{"compound": "Ga9In2Mg", "space_group": "P4/mmm", "method": "PBEsol", "lattice constant a [Å]": 4.101, "lattice constant c [Å]": 13.64}
{"compound": "(001)-oriented CaCs2F4 surface", "space_group": "I4/mmm", "system": "14.7 Å slab", "method": "HSE06", "remark": "doubtful", "electron affinity [eV]": 0.4}
{"compound": "BrCl3FrK2Rb", "space_group": "Pm", "method": "r2SCAN", "bulk modulus [GPa]": 16}
{"compound": "triclinic CaGe2O5", "system": "Re-on-Ca substitution, 1 of 4 replaced", "method": "PBEsol", "remark": "doubtful: the moment doesn't fit the electron count, so bands are partly filled on this k-mesh", "net spin moment of the cell [μB]": 3.37, "largest spin moment on one atom [μB]": 1.857}
{"compound": "AuBa3Ca", "space_group": "R-3m", "system": "Na-on-Ca substitution, 1 of 7 replaced", "method": "r2SCAN", "density of states within about 0.4 eV of the Fermi level [states/eV per atom]": 1.231}
{"compound": "FeRh2Co", "space_group": "I-4m2", "method": "HSE06", "density of states within about 0.4 eV of the Fermi level [states/eV per atom]": 0.453, "spin polarisation near the Fermi level [%]": -44.30, "largest spin moment on one atom [μB]": 3.429}
{"compound": "In6NP4As", "space_group": "R3", "system": "neutral In vacancy (site 4 of 4), 24-atom cell", "method": "r2SCAN", "mean outward shift of the defect site's first shell of neighbours [Å]": -0.244, "largest shift of a host atom [Å]": 0.249}
{"compound": "CO4Ti8", "space_group": "P-4m2", "method": "HSE06", "density of states within about 0.4 eV of the Fermi level [states/eV per atom]": 0.462}